Calculated properties

With transition-state theory on r2SCAN+rVV10, we obtain for the reaction C4H12NSi* + H2 → C4H13NSi + H* at a full inhibitor layer of bis(dimethylamino)dimethylsilane (bound by SiMe2(NMe2)2 + H* → SiC4H12N* + C2H7N; 2.0 per nm²) on β-Si3N4(0001) with 6.0 OH and 6.0 NH per nm² (1.50 nm² cell, gas at 10 Pa) (remark: this method missed its lab check on layers' densities and losses; the slab has a lower form) a base-10 logarithm of the per-site net rate in s⁻¹ at 150 °C, assuming no competing reactions of -27.9, a base-10 logarithm of the per-site net rate in s⁻¹ at 250 °C, assuming no competing reactions of -22.0, a base-10 logarithm of the per-site net rate in s⁻¹ at 350 °C, assuming no competing reactions of -18.0 and a base-10 logarithm of the per-site net rate in s⁻¹ at 450 °C, assuming no competing reactions of -15.1. Calculations on the reaction [C6H5N]H* + Mo(NtBu)2(NMe2)2 → [C6H5N]Mo(NtBu)2(NMe2)* + HNMe2 (Mo(NtBu)2(NMe2)2 = bis(tert-butylimido)bis(dimethylamido)molybdenum) at a full inhibitor layer of aniline (bound by aniline → C6H6N* + ½ H2; 2.0 per nm²) on clean (110) facet of W (1.48 nm² cell, gas at 10 Pa) with transition-state theory on rev-vdW-DF2//r2SCAN+rVV10 (remark: not checked against measurements; from a constrained structure, not a true saddle; with estimated vibrations) yield a base-10 logarithm of the per-site net rate in s⁻¹ at 150 °C, assuming no competing reactions of 1.2, a base-10 logarithm of the per-site net rate in s⁻¹ at 250 °C, assuming no competing reactions of -0.3 and a base-10 logarithm of the per-site net rate in s⁻¹ at 350 °C, assuming no competing reactions of -1.3.